crystal  symmetry  functional  remark  formation energy per atom [eV/atom]  expt.
monoclinic Al<sub>2</sub>HfMoO<sub>8</sub>  No. 8  WC  doubtful: it includes the strain energy of another functional's geometry  -2.74  -
TaAl  P-6m2  optB86b-vdW  doubtful: it includes the strain energy of another functional's geometry  -0.17  TaAl (phase not stated): formation enthalpy -19.2 kcal/mol, or -0.416 eV/atom (298 K)